Computed values

r2SCAN+rVV10 run on one Pb atom on free-standing pristine monolayer 1T-SnS2, where it lands (remark: the spin state depends on the k-mesh) finished: Hirshfeld-partitioned spin magnetization on Pb = 0.00 μ_B, total magnetisation = 0 μ_B